First-principles data

ordered Ga0.5Al1.5NSb in P-4m2, no. 115; LDA (remark: doubtful: it includes the strain energy of another functional's geometry); formation energy: -0.64 eV/atom
Ac3 Lu1 O6 in Cm, no. 8; optB88-vdW (remark: doubtful: it includes the strain energy of another functional's geometry); formation energy: -3.65 eV/atom
CuZn2GaTe4 in I-42m; r2SCAN+D3(BJ)-ATM; formation energy: -0.43 eV/atom
B1 Pt2 Zn1 in Imma, no. 74; HSE06; formation energy: -0.25 eV/atom
Ga1 Na1 S1 Se2 in Cm, no. 8; SG4; formation energy: -0.46 eV/atom
ordered Cs0.5Rb0.25K0.25F in P2/m, no. 10; HSE06; formation energy: -2.71 eV/atom
Mg1 O6 Te1 Ti1 in P312, no. 149; HSE06; formation energy: -2.11 eV/atom
Li8PoTe3 in Pm-3m; r2SCAN+rVV10; formation energy: -1.15 eV/atom